r²SCAN gives the 96 O atoms in amorphous Ga-Zn mixed oxide with a molar Ga-to-Zn ratio of 2:1 (pristine, quenched model 8) (remark: such values missed their lab check; a learned potential made the glass) a mean size of the quadrupole coupling C_Q of ¹⁷O (over all) of 4.83 MHz, a mean size of the quadrupole coupling C_Q of ¹⁷O (over the 87 bonded to 3 metals) of 5.05 MHz and a mean size of the quadrupole coupling C_Q of ¹⁷O (over the 7 bonded to 4 metals) of 2.53 MHz.

HSE06 on r²SCAN geometries gives the 84 O atoms in amorphous In-Ga-Zn-O (In:Ga:Zn = 1:3:6) (pristine, quenched model 8) (remark: such values missed their lab check; a learned potential made the glass) a mean size of the quadrupole coupling C_Q of ¹⁷O (over all) of 3.88 MHz, a mean size of the quadrupole coupling C_Q of ¹⁷O (over the 47 bonded to 3 metals) of 4.89 MHz and a mean size of the quadrupole coupling C_Q of ¹⁷O (over the 37 bonded to 4 metals) of 2.60 MHz.